| Compound | Space group | System | Theory | Remark | Result |
|---|---|---|---|---|---|
| wolframite-type GaTaO4 | - | negative charge carriers (e⁻) | HSE06 + SOC | - | highest power factor over relaxation time (with a coefficient of at least 100 microvolt per K, 300 K) 9.3 ×10¹⁰ W/(m K² s) |
| SrAgBiSe3 | P21/m | at 300 K | r2SCAN+rVV10 | - | median free path (heat carriers) 22 nm; median speed (heat carriers) 1.6 km/s; median lifetime (heat carriers) 12 ps |
| Nd4Si2O7Se3 | I4_1/amd, #141 | at 300 K | r²SCAN | - | frequency below which heat is carried (50%) 47 cm-1; frequency below which heat is carried (90%) 151 cm-1 |
| Na4Mn2O5 | Fddd, #70 | - | r2SCAN+U | without LO-TO splitting | highest zone-center phonon frequency 637 cm⁻¹ |